Calculated properties

a Si dangling bond (backed by two O and one Si) with added Br near the interface of SiO2 on Si(110) (z = 1.4 Å into amorphous SiO₂, with z = 0 at interface 1) was studied in HSE06 hybrid DFT (remark: one site in one model; shallow levels aren't counted; a lower structure may be missing), where its charge state stable for all Fermi levels in the Si band gap equals 0.00 e.
Within r2SCAN meta-GGA, P on Si's site near the interface of HfO2/SiO2 on Si(001) (interface 1 (SiO₂ on the upper Si(001) face), 7.2 Å into the Si) (remark: one site in one model; shallow levels aren't counted) is found to have a charge state stable for all Fermi levels in the Si band gap of 1 e.
interstitial H near the interface of Si3N4 on Si(111) (0.6 Å into the amorphous Si3N4 from interface 1, bonded to 1 N at charge +1, bonded to 1 Si at charge -1) was studied in TASK (remark: one site in one model; shallow levels aren't counted; its depth differs with its charge), where its charge state stable for all Fermi levels in the Si band gap equals 1 e.